Q: What does transition-state theory on rev-vdW-DF2//r²SCAN+rVV10 give for the reaction [C4H10O3P]H* + MoF6 → [C4H10O3P]MoF5* + HF at a full inhibitor layer of butylphosphonic acid (bound by BuPO3H2 → PC4H10O3* + ½ H2; 5.4 per nm²) on clean tungsten (110) surface (surface cell area 1.48 nm², p = 10 Pa) (remark: not checked against measurements; an unconfirmed saddle; each molecule is taken to wait as the bound ion; its electronic state is in doubt; the adsorbed precursor is ionized, so this holds only at about one per cell; the separated products may be too high; with estimated vibrations)?
A: The log10 of the net rate per site in s⁻¹, ignoring competing reactions (250 °C) is 0.5, the log10 of the net rate per site in s⁻¹, ignoring competing reactions (400 °C) is 2.9 and the log10 of the net rate per site in s⁻¹, ignoring competing reactions (550 °C) is 3.0.

Q: What does transition-state theory on r²SCAN+rVV10 give for the reaction O-H* + HfCp(NMe2)3 → O-Hf(C5H5)(NMe2)2* + HNMe2 (HfCp(NMe2)3 = (cyclopentadienyl)tris(dimethylamido)hafnium) on hydroxyl-covered (-111) face of monoclinic-phase HfO2 with 2.3 singly coordinated and 2.3 bridging OH species per nm² (surface cell area 1.31 nm², p = 10 Pa) (remark: this method missed its lab check on sticking probabilities; a lower path may exist)?
A: The log10 of the net rate per site in s⁻¹, ignoring competing reactions (150 °C) is 4.1, the log10 of the net rate per site in s⁻¹, ignoring competing reactions (250 °C) is 4.1, the log10 of the net rate per site in s⁻¹, ignoring competing reactions (350 °C) is 4.0 and the log10 of the net rate per site in s⁻¹, ignoring competing reactions (450 °C) is 3.9.

Task: estimate the transition-state theory on rev-vdW-DF2//r²SCAN+rVV10 result for the reaction [C5H14NSi]* + CoCp(CO)2 → C5H5* + [C5H14NSi]Co(CO)2* (CoCp(CO)2 = dicarbonyl(cyclopentadienyl)cobalt) at a full inhibitor layer of (dimethylamino)trimethylsilane (bound by SiMe3(NMe2) → SiC5H14N* + ½ H2; 2.0 per nm²) on clean cobalt (0001) surface (surface cell area 1.47 nm², p = 10 Pa) (remark: not checked against measurements; from a constrained structure, not a true saddle; with estimated vibrations).
Answer: log10 of the net rate per site in s⁻¹, ignoring competing reactions (150 °C) -23.5, log10 of the net rate per site in s⁻¹, ignoring competing reactions (250 °C) -16.5 and log10 of the net rate per site in s⁻¹, ignoring competing reactions (350 °C) -13.3

Q: What does transition-state theory on rev-vdW-DF2//r²SCAN+rVV10 give for the reaction Hf(NMe2)4 → C8H23HfN4* + H* (by C-H scission; Hf(NMe2)4 = tetrakis(dimethylamido)hafnium) at a full inhibitor layer of aniline (bound by aniline → C6H6N* + ½ H2; 3.9 per nm²), less one molecule per cell, on bare Cu(100) (1.01 nm² cell, gas at 10 Pa) (remark: not checked against measurements; a product has no bond to the surface, and might desorb; assumes that the H is carried off; from a constrained structure, not a true saddle; the inhibitors move aside, over an unknown barrier; with estimated vibrations)?
A: The log10 of the net rate per site in s⁻¹, ignoring competing reactions (150 °C) is -10.8, the log10 of the net rate per site in s⁻¹, ignoring competing reactions (250 °C) is -9.8 and the log10 of the net rate per site in s⁻¹, ignoring competing reactions (350 °C) is -9.0.

Q: What does transition-state theory on r²SCAN+rVV10 give for the reaction Ru(tmm)(CO)3 → Ru(tmm)(CO)2* + CO* (Ru(tmm)(CO)3 = tricarbonyl(trimethylenemethane)ruthenium) at a full inhibitor layer of methanesulfonic acid (bound by MeSO3H → CH3SO3* + ½ H2; 5.6 per nm²) on pristine TiN(100) (surface cell area 1.78 nm², p = 10 Pa) (remark: not checked against measurements; a surface atom is drawn up, over an unknown barrier; from a constrained structure, not a true saddle; its electronic state is in doubt; the final products' energy is unknown; with estimated vibrations)?
A: The log10 of the net rate per site in s⁻¹, ignoring competing reactions (150 °C) is -69.0, the log10 of the net rate per site in s⁻¹, ignoring competing reactions (250 °C) is -56.3 and the log10 of the net rate per site in s⁻¹, ignoring competing reactions (350 °C) is -47.6.

Task: estimate the transition-state theory on r²SCAN+rVV10 result for the reaction O-H* + HfCl4 → O-HfCl3* + HCl at a full inhibitor layer of bis(dimethylamino)dimethylsilane (bound by SiMe2(NMe2)2 + H* → SiC4H12N* + C2H7N; 2.0 per nm²), less one molecule per cell, on amorphous MoO3 with 4.1 OH/nm² (model of the native oxide on Mo) (surface cell area 1.46 nm², p = 10 Pa) (remark: not checked against measurements; an unconfirmed saddle; one patch of a glass that a learned potential made; with estimated vibrations).
Answer: log10 of the net rate per site in s⁻¹, ignoring competing reactions (150 °C) 4.2, log10 of the net rate per site in s⁻¹, ignoring competing reactions (250 °C) 4.1 and log10 of the net rate per site in s⁻¹, ignoring competing reactions (350 °C) 4.0

Task: estimate the transition-state theory on HSE06-D3(BJ)//r²SCAN+rVV10 result for the reaction O-H* + Ir(MeCp)(chd) → O-Ir(chd)* + MeCpH (Ir(MeCp)(chd) = (1,3-cyclohexadiene)(methylcyclopentadienyl)iridium) at a full inhibitor layer of (dimethylamino)trimethylsilane (bound by SiMe3(NMe2) + H* → SiC3H9* + C2H7N; 2.8 per nm²) on amorphous SiO2 with 4.1 OH per nm² (1.45 nm² cell, gas at 10 Pa) (remark: not checked against measurements; from a constrained structure, not a true saddle; one patch of a glass that a learned potential made; the final products' energy is unknown; the slab has a lower form; with estimated vibrations).
Answer: log10 of the net rate per site in s⁻¹, ignoring competing reactions (150 °C) -43.1, log10 of the net rate per site in s⁻¹, ignoring competing reactions (250 °C) -35.0 and log10 of the net rate per site in s⁻¹, ignoring competing reactions (350 °C) -29.5

Task: estimate the transition-state theory on rev-vdW-DF2//r²SCAN+rVV10 result for the reaction N-H* + Hf(NMe2)4 → N-Hf(NMe2)3* + HNMe2 (Hf(NMe2)4 = tetrakis(dimethylamido)hafnium) at a full inhibitor layer of benzoic acid (bound by PhCOOH + NH2* → C7H5O2* + NH3; 4.3 per nm²) on a-Si3N4 slab terminated by NH2 (4.3 nm⁻²) and NH (4.3 nm⁻²) (surface cell area 1.16 nm², p = 10 Pa) (remark: not checked against measurements; from a constrained structure, not a true saddle; its edge-sharing tetrahedra may be unusually reactive; one patch of a glass that a learned potential made; the final products' energy is unknown; the slab has a lower form; with estimated vibrations).
Answer: log10 of the net rate per site in s⁻¹, ignoring competing reactions (150 °C) -98.4, log10 of the net rate per site in s⁻¹, ignoring competing reactions (250 °C) -80.9 and log10 of the net rate per site in s⁻¹, ignoring competing reactions (350 °C) -68.9

Task: estimate the transition-state theory on r²SCAN+rVV10 result for the reaction [C4H10O3P]H* + HfCl4 → [C4H10O3P]HfCl3* + HCl at a full inhibitor layer of butylphosphonic acid (bound by BuPO3H2 → PC4H10O3* + ½ H2; 5.7 per nm²), less one molecule per cell, on clean ruthenium (0001) surface (surface cell area 1.57 nm², p = 10 Pa) (remark: not checked against measurements; a higher saddle may lie on the way; from a constrained structure, not a true saddle; the reference layer relaxed to a lower form; the top may be a constrained point on the way into the layer; with estimated vibrations).
Answer: log10 of the net rate per site in s⁻¹, ignoring competing reactions (150 °C) -5.9, log10 of the net rate per site in s⁻¹, ignoring competing reactions (250 °C) -4.9 and log10 of the net rate per site in s⁻¹, ignoring competing reactions (350 °C) -4.1

Task: estimate the transition-state theory on r²SCAN+rVV10 result for the reaction Mo(CO)6 → Mo(CO)5* + CO* at a full inhibitor layer of butanethiol (bound by BuSH → C4H9S* + ½ H2; 5.9 per nm²) on clean molybdenum (110) surface (surface cell area 1.54 nm², p = 10 Pa) (remark: not checked against measurements; a higher saddle may lie on the way; from a constrained structure, not a true saddle; other bonds change too; the inhibitors move aside, over an unknown barrier; the top is only an upper limit; the top may be a constrained point on the way into the layer; with estimated vibrations).
Answer: log10 of the net rate per site in s⁻¹, ignoring competing reactions (150 °C) -17.6, log10 of the net rate per site in s⁻¹, ignoring competing reactions (250 °C) -14.7 and log10 of the net rate per site in s⁻¹, ignoring competing reactions (350 °C) -12.7

Q: What does transition-state theory on r²SCAN+rVV10 give for the reaction C6H6N* + H* → aniline at a full inhibitor layer of aniline (bound by aniline + OH* → C6H6N* + H2O; 4.9 per nm²) on hydroxylated (0001) surface of wurtzite ZnO with 5.6 bridging OH groups per nm² (surface cell area 1.44 nm²) (remark: this method missed its lab check on layers' densities and losses; the initial surface has a lower form; the loss may only thin the layer; the polar slab has an unscreened field)?
A: The log10 of the net rate per site in s⁻¹, ignoring competing reactions (150 °C) is -7.7, the log10 of the net rate per site in s⁻¹, ignoring competing reactions (250 °C) is -3.7, the log10 of the net rate per site in s⁻¹, ignoring competing reactions (350 °C) is -1.0 and the log10 of the net rate per site in s⁻¹, ignoring competing reactions (450 °C) is 0.9.

Q: What does transition-state theory on ωB97M-V//r²SCAN+rVV10 give for the reaction O-[C3H9Si]* + Hf(NMe2)4 → O-Hf(NMe2)3* + [C3H9Si]NMe2 (Hf(NMe2)4 = tetrakis(dimethylamido)hafnium) at a full inhibitor layer of (dimethylamino)trimethylsilane (bound by SiMe3(NMe2) + H* → SiC3H9* + C2H7N; 3.3 per nm²) on OH/H-terminated Si0.5Ge0.5(100) (Si-OH and Ge-H on every dimer, alternating from side to side along the row) (surface cell area 1.22 nm², p = 10 Pa) (remark: not checked against measurements; from a constrained structure, not a true saddle; one random arrangement of the alloy; the final products' energy is unknown; with estimated vibrations)?
A: The log10 of the net rate per site in s⁻¹, ignoring competing reactions (150 °C) is -35.3, the log10 of the net rate per site in s⁻¹, ignoring competing reactions (250 °C) is -29.8 and the log10 of the net rate per site in s⁻¹, ignoring competing reactions (350 °C) is -26.0.

Task: estimate the transition-state theory on HSE06-D3(BJ)//r²SCAN+rVV10 result for the reaction [C6H6N]* + GaCl3 → Cl* + [C6H6N]GaCl2 at a full inhibitor layer of aniline (bound by aniline + OH* → C6H6N* + H2O; 4.5 per nm²), less one molecule per cell, on a-Al2O3 (7.2 OH/nm²) (surface cell area 1.11 nm², p = 10 Pa) (remark: not checked against measurements; from a constrained structure, not a true saddle; one patch of a glass that a learned potential made; the slab has a lower form; with estimated vibrations).
Answer: log10 of the net rate per site in s⁻¹, ignoring competing reactions (150 °C) 1.1, log10 of the net rate per site in s⁻¹, ignoring competing reactions (250 °C) 2.3 and log10 of the net rate per site in s⁻¹, ignoring competing reactions (350 °C) 1.9